Calculated properties

HSE06 predicts that a Pd_Al center in wurtzite AlN [P63mc] (charge -1, spin 1, about Cs symmetry, nucleus: N with 3 Al at 1.84 to 1.85 Å and 1 Pd at 2.13 Å, 2.13 Å from the atom with the most spin, mean of 2 alike) has an isotropic ¹⁴N hyperfine coupling a of 11.6 MHz, an axial ¹⁴N hyperfine coupling b (A∥ = a + 2b) of 4.89 MHz, a quadrupole coupling eQVzz/h of ¹⁴N of 1.89 MHz, a field-gradient asymmetry η of 0.15, a net spin on the atom (in its Voronoi cell) of 0.208 electrons and a net s spin on the atom (in its PAW sphere) of 0.010 electrons. r2SCAN on HSE06 geometries predicts that Zn_Ga–F_i in alpha-GaN (charge -1, spin 1/2, about Cs symmetry, nucleus: N with 3 Ga at 1.89 to 1.94 Å, with the most spin) (remark: in a test radical the isotropic part was over 25% off the all-electron value) has an isotropic ¹⁴N hyperfine coupling a of 58.7 MHz and an axial ¹⁴N hyperfine coupling b (A∥ = a + 2b) of 38.6 MHz.